DFT results

1. amorphous SiO2 with 4.1 OH per nm², band of the Si-O stretch of OH bonded to Si (mixed with the bend of OH bonded to Si; the 3rd highest in wavenumber of 3 such; one mode per cell) at the reacting site after the step O-H* + O-Ru(C5H5)* → (O)2Ru* + CpH (earlier: RuCp2 binds at O-H and loses Cp as CpH), 1.5 nm² cell: r2SCAN+rVV10 (remark: such values missed their lab check in r2SCAN+rVV10; one small patch, and a learned potential made the glass; the product may have lower forms) harmonic frequency 888 cm-1